HSE06 run on Al4CuIr3 (1 1 0) [P4/mmm], film 10.5 angstroms in thickness (remark: doubtful) finished: density of states within about 0.2 eV of the Fermi level = 0.278 states/eV per atom